Simulation summary

Calculations on K4PI in Pnma with r²SCAN+rVV10 yield an energy above the convex hull of 0.0 meV/atom, an atomization energy per atom of 2.25 eV/atom, a volumetric mass density of 2.29 g cm⁻³ and a SOC-corrected formation energy of -0.800 eV/atom.